Simulation summary

1. gas-phase reaction RuF3 → RuF2 + F: PBE0-D3(BJ) (remark: not checked against measurements; spin-orbit coupling is treated only roughly) 298 K enthalpy of reaction 310.9 kJ/mol, reaction entropy change, ΔSr, at 298 K and 1 bar 107 J/(mol K)
2. the gas-phase ligand exchange Si(CH3)4 + Zn(C2H5)2 → Si(CH2CH3)(CH3)3 + Zn(C2H5)(CH3): PW6B95-D3(BJ)//ωB97X-D3(BJ) (remark: not checked against measurements) H(products) − H(reactants) at 298 K -8.6 kJ/mol
3. the gas-phase reaction Al(OMe)3 + NH3 → Al(NH2)(OMe)2 + MeOH: ωB97M-V//PBE0-D3(BJ) (remark: not checked against measurements) molar enthalpy of reaction, Δ_rH_m, at 298 K 41.8 kJ/mol, free energy change ΔG for the reaction at 298 K, 1 bar 34 kJ/mol, free energy change ΔG for the reaction at 500 K, 1 bar 27 kJ/mol, free energy change ΔG for the reaction at 700 K, 1 bar 19 kJ/mol
4. gas-phase reaction Hf(NMe2)4 → HfH(NMe2)3 + MeN=CH2: CCSD(T)//PBE0-D3(BJ) (remark: not checked against measurements) molar enthalpy of reaction, Δ_rH_m, at 298 K 188.8 kJ/mol
5. the gas-phase reaction Zr(MeCp)2Me(OMe) + H2O → Zr(MeCp)Me(OH)(OMe) + MeCpH: ωB97M-V//PBE0-D3(BJ) (remark: not checked against measurements) molar enthalpy of reaction, Δ_rH_m, at 298 K 26.0 kJ/mol, free energy change ΔG for the reaction at 298 K, 1 bar 7 kJ/mol, free energy change ΔG for the reaction at 500 K, 1 bar -6 kJ/mol, free energy change ΔG for the reaction at 700 K, 1 bar -19 kJ/mol
6. gas-phase reaction GeH3(OMe) → GeH2 + MeOH: ωB97M-V//PBE0-D3(BJ) (remark: not checked against measurements) molar enthalpy of reaction, Δ_rH_m, at 298 K 163.1 kJ/mol, free energy change ΔG for the reaction at 298 K, 1 bar 118 kJ/mol, free energy change ΔG for the reaction at 500 K, 1 bar 87 kJ/mol, free energy change ΔG for the reaction at 700 K, 1 bar 57 kJ/mol
7. gas-phase reaction POCl3 + HF → POFCl2 + HCl: CCSD(T)//PBE0-D3(BJ) molar enthalpy of reaction, Δ_rH_m, at 298 K -51.2 kJ/mol
8. gas-phase reaction Hf(CH3)2Cp2 + B(OH)(OSiH3)2 → Hf(OB(OSiH3)2)(CH3)2Cp + CpH, second reactant: a molecular model of boron's hydroxyl; surface modeled: silica: PW6B95-D3(BJ)//ωB97X-D3(BJ) (remark: not checked against measurements) H(products) − H(reactants) at 298 K 13.7 kJ/mol
9. gas-phase reaction SbH2(NHMe) → SbH3 + HN=CH2: ωB97M(2)//PBE0-D3(BJ) (remark: not checked against measurements) molar enthalpy of reaction, Δ_rH_m, at 298 K 87.7 kJ/mol
10. the gas-phase reaction AlCpI2 → AlI2 + Cp: ωB97M(2)//PBE0-D3(BJ) (remark: not checked against measurements) 298 K enthalpy of reaction 329.3 kJ/mol
11. gas-phase reaction SiCl3CH2CHCH2 → CH2CHCH2 + SiCl3: CCSD(T)//PBE0-D3(BJ) (remark: not checked against measurements; the program warned about an electronic state) 298 K enthalpy of reaction 326.9 kJ/mol
12. gas-phase reaction Al(N(CH3)2)2Cp → Al(N(CH3)2)Cp + N(CH3)2: PBE0-D3(BJ) (remark: not checked against measurements) 298 K enthalpy of reaction 332.2 kJ/mol, reaction entropy change, ΔSr, at 298 K and 1 bar 197 J/(mol K)
13. gas-phase reaction ZnBr2 + NH3 → ZnBr(NH2) + HBr: CCSD(T)//PBE0-D3(BJ) (remark: not checked against measurements) molar enthalpy of reaction, Δ_rH_m, at 298 K 114.2 kJ/mol
14. gas-phase reaction BHF2 → BF + HF: PBE0-D3(BJ) (remark: not checked against measurements) 298 K enthalpy of reaction 374.5 kJ/mol, reaction entropy change, ΔSr, at 298 K and 1 bar 129 J/(mol K)
15. the gas-phase reaction Ni(MeCp)2 + NH3 → Ni(MeCp)(NH2) + MeCpH: ωB97M-V//PBE0-D3(BJ) (remark: not checked against measurements) molar enthalpy of reaction, Δ_rH_m, at 298 K 121.4 kJ/mol, free energy change ΔG for the reaction at 298 K, 1 bar 107 kJ/mol, free energy change ΔG for the reaction at 500 K, 1 bar 96 kJ/mol, free energy change ΔG for the reaction at 700 K, 1 bar 86 kJ/mol
16. the gas-phase reaction CH3C(CH2)NCH2 → CH2CCH2 + CH2NH: PBE0-D3(BJ) (remark: not checked against measurements) 298 K enthalpy of reaction 156.1 kJ/mol, reaction entropy change, ΔSr, at 298 K and 1 bar 154 J/(mol K)
17. gas-phase reaction MoCl4(NCMe)2 + H2 → MoHCl3(NCMe)2 + HCl, NCMe: acetonitrile: r2SCAN-D4//PBE0-D3(BJ) (remark: not checked against measurements) molar enthalpy of reaction, Δ_rH_m, at 298 K 112.7 kJ/mol
18. gas-phase reaction CH3NHCHCH2 → CH2CHNH + CH3: optB88-vdW//PBE0-D3(BJ) 298 K enthalpy of reaction 287.4 kJ/mol
19. gas-phase reaction RhF6 → RhF4 + F2: ωB97M-V//PBE0-D3(BJ) (remark: not checked against measurements) 298 K enthalpy of reaction 147.5 kJ/mol
20. gas-phase reaction Sb(NEt2)3 + H2O → Sb(NEt2)2(OH) + HNEt2: r2SCAN-D4//PBE0-D3(BJ) (remark: not checked against measurements) molar enthalpy of reaction, Δ_rH_m, at 298 K -35.8 kJ/mol
21. gas-phase protolysis MoCp(CO)2(NO) + N2H4 → Mo(NH2NH)(CO)2(NO) + CpH: r2SCAN-D4//ωB97X-D3(BJ) (remark: the same calculation in ωB97M-V missed its lab check on transition metals' reaction enthalpies) H(products) − H(reactants) at 298 K 118.2 kJ/mol
22. gas-phase reaction cyclo[CH(CH2CH3)CH2CH2CH2CH2CH2] → cyclo[CH(CH2CH3)CH2CH2CH2CHCH] + H2: ωB97M(2)//PBE0-D3(BJ) (remark: not checked against measurements) 298 K enthalpy of reaction 125.2 kJ/mol
23. gas-phase reaction MoF6 + HCl → MoClF5 + HF: CCSD(T)//ωB97X-D3(BJ) (remark: the same calculation in ωB97M-V missed its lab check on transition metals' reaction enthalpies) H(products) − H(reactants) at 298 K 25.5 kJ/mol
24. gas-phase reaction RuO3 → RuO2 + O: rev-vdW-DF2//PBE0-D3(BJ) (remark: not checked against measurements) 298 K enthalpy of reaction 520.1 kJ/mol